Ru (0001), bare, reaction Hf(OtBu)4 → Hf(OtBu)3* + OtBu* (Hf(OtBu)4 = tetrakis(tert-butoxo)hafnium) at a full inhibitor layer of butanal (bound by butanal → C4H7O* + ½ H2; 3.8 per nm²), in-plane cell area 1.57 nm² by r2SCAN+rVV10 (remark: the inhibitors move aside, over an unknown barrier) => transition-state Hf–O distance (reacting atoms) 2.83 Å, transition-state O–Ru distance (reacting atoms) 2.51 Å
amorphous WO3 with an OH density of 4.1 nm⁻², as a model of native W oxide, reaction [C2H3O2]* + HfCl4 → Cl* + [C2H3O2]HfCl3 at a full inhibitor layer of acetic acid (bound by AcOH + OH* → C2H3O2* + H2O; 3.4 per nm²), in-plane cell area 1.46 nm² by r2SCAN+rVV10 (remark: an unconfirmed saddle; one patch of a glass that a learned potential made) => transition-state Hf–O distance (reacting atoms) 2.36 Å, transition-state Cl–W distance (reacting atoms) 3.31 Å, transition-state Hf–Cl distance (reacting atoms) 2.44 Å, transition-state O–W distance (reacting atoms) 2.08 Å
amorphous HfO2 with 6.7 OH/nm², reaction [C5H7O2]* + HfCp2Me2 → Me* + [C5H7O2]Hf(C5H5)2Me* (HfCp2Me2 = bis(cyclopentadienyl)dimethylhafnium) at a full inhibitor layer of acetylacetone (enol) (bound by Hacac + OH* → C5H7O2* + H2O; 3.3 per nm²), less one molecule per cell,, in-plane cell area 1.19 nm² by r2SCAN+rVV10 (remark: an unconfirmed saddle; one patch of a glass that a learned potential made) => TS Hf···O distance, shorter reacting contact 2.26 Å, transition-state Hf-O distance of the reacting pairs, longer of the two 3.93 Å, TS C···Hf distance, shorter reacting contact 2.48 Å, transition-state C-Hf distance of the reacting pairs, longer of the two 2.60 Å
bare W(110), reaction [C5H7O2]* + HfCp2Cl2 → Cl* + [C5H7O2]Hf(C5H5)2Cl* (HfCp2Cl2 = dichlorobis(cyclopentadienyl)hafnium) at a full inhibitor layer of acetylacetone (enol) (bound by Hacac → C5H7O2* + ½ H2; 2.7 per nm²), 1.48 nm² cell by r2SCAN+rVV10 (remark: an unconfirmed saddle) => transition-state Hf–O distance (reacting atoms) 2.64 Å, transition-state Hf–Cl distance (reacting atoms) 2.60 Å, transition-state Cl–W distance (reacting atoms) 2.96 Å
Cu (111), bare, reaction [C5H9O2]* + HfCl4 → Cl* + [C5H9O2]HfCl3* at a full inhibitor layer of pivalic acid (bound by tBuCOOH → C5H9O2* + ½ H2; 3.4 per nm²), in-plane cell area 1.48 nm² by r2SCAN+rVV10 => transition-state Hf–O distance (reacting atoms) 1.96 Å, transition-state Hf–Cl distance (reacting atoms) 3.30 Å, transition-state Cl–Cu distance (reacting atoms) 2.44 Å
amorphous Si3N4 with 4.3×10¹⁴ cm⁻² NH2 and 4.3×10¹⁴ cm⁻² NH, reaction [C7H5O2]* + HfCl4 → Cl* + [C7H5O2]HfCl3 at a full inhibitor layer of benzoic acid (bound by PhCOOH + NH2* → C7H5O2* + NH3; 4.3 per nm²), in-plane cell area 1.16 nm² by r2SCAN+rVV10 (remark: one patch of a glass that a learned potential made; the slab has a lower form) => transition-state Hf–O distance (reacting atoms) 2.15 Å, transition-state Cl–Si distance (reacting atoms) 2.20 Å, transition-state Hf–Cl distance (reacting atoms) 2.55 Å, transition-state O–Si distance (reacting atoms) 2.14 Å
clean C54-TiSi2(001), reaction [CH3O]* + Hf(NMe2)4 → NMe2* + [CH3O]Hf(NMe2)3 (Hf(NMe2)4 = tetrakis(dimethylamido)hafnium) at a full inhibitor layer of trimethoxy(propyl)silane (bound by Si(nPr)(OMe)3 → SiC5H13O2* + CH3O*; 1.3 per nm²), in-plane cell area 1.57 nm² by r2SCAN+rVV10 (remark: an unconfirmed saddle; the slab has a lower form) => transition-state Hf–O distance (reacting atoms) 3.03 Å, transition-state Hf–N distance (reacting atoms) 2.07 Å, transition-state N–Si distance (reacting atoms) 3.21 Å
amorphous SiO2 with 4.1 OH/nm², reaction [C2H3O2]* + Hf(OiPr)4 → OiPr* + [C2H3O2]Hf(OiPr)3 (Hf(OiPr)4 = tetraisopropoxohafnium) at a full inhibitor layer of acetic acid (bound by AcOH + OH* → C2H3O2* + H2O; 3.4 per nm²), in-plane cell area 1.45 nm² by r2SCAN+rVV10 (remark: an unconfirmed saddle; one patch of a glass that a learned potential made; the slab has a lower form) => TS Hf···O distance, shorter reacting contact 2.31 Å, transition-state Hf-O distance of the reacting pairs, longer of the two 2.93 Å, TS O···Si distance, shorter reacting contact 1.70 Å, transition-state O-Si distance of the reacting pairs, longer of the two 2.17 Å